Calculated properties

*COOH → *CO + *OH on the Si-terminated (10-12) facet of NbSi2
functional: r2SCAN+rVV10//rev-vdW-DF2
remark: not checked against measurements
surface reaction energy ΔE, each adsorbate in its own cell: -1.17 eV

Si2H6* + I* -> SiH3SiH2* + HI* step on the Si-terminated TaSi2(10-12) slab
functional: rev-vdW-DF2
remark: not checked against measurements; an adsorbate has partly split; the surface itself rearranges
surface reaction energy ΔE, each adsorbate in its own cell: 1.21 eV

conversion of surface-bound N(CH3)2 and N2H4 into surface-bound HN(CH3)2 and NH2NH on Mo(321)
functional: optB88-vdW//rev-vdW-DF2
remark: not checked against measurements
surface reaction energy ΔE, each adsorbate in its own cell: 0.06 eV

the reaction Ir(cyclo[CCH2CH2CHCHCH2CH2CH])(Cp)* → Ir(Cp)* + cyclo[CCH2CH2CHCHCH2CH2CH]* on Ir(111)
functional: RPBE//rev-vdW-DF2
remark: this method puts whole depositions too far uphill
surface reaction energy ΔE, each adsorbate in its own cell: -0.21 eV